First-principles data

Crystal, Symmetry, Theory, Result
MgZnO2, I41/amd, r2SCAN, D_calc 5.32 g/cc; energy relative to the most stable decomposition products 46 meV atom⁻¹; cohesion energy 4.47 eV atom⁻¹
LiTa6Nb12C15S6, "P-31m, No. 162", r2SCAN, V/N 13 A^3/atom